Calculated properties

r²SCAN predicts that face-centered cubic Cu(110) coated with a thin melt-quenched Si$_{3}$N$_{4}$ film (surface cell of 108 Å², layer of 51 atoms/nm², ensemble average over 2 samples) (remark: not checked against measurements; a learned potential made the layer) has a fraction of reflected electrons that keep their in-plane wavevector of 0.30 and a fraction of electrons reflected into another band of 0.00.
r²SCAN gives Mo/Si-terminated A15 Mo3Si(100) with 15.7 O atoms per nm², deposited at random and annealed (mean of 2 samples, 95 Å² surface cell) (remark: not checked against measurements) a fraction of reflected electrons that keep their in-plane wavevector of 0.43 and a fraction of electrons reflected into another band of 0.61.
r²SCAN gives L12 Al3Lu(111) with one adsorbed C atom per cell (120 Å² surface cell) (remark: not checked against measurements) a fraction of reflected electrons that keep their in-plane wavevector of 0.57 and a fraction of electrons reflected into another band of 0.29.
r²SCAN gives face-centered cubic Cu(111) coated with a thin melt-quenched Al$_{2}$O$_{3}$ film (surface cell of 89 Å², layer of 51 atoms/nm², ensemble average over 2 samples) (remark: not checked against measurements; a learned potential made the layer) a fraction of reflected electrons that keep their in-plane wavevector of 0.47 and a fraction of electrons reflected into another band of 0.00.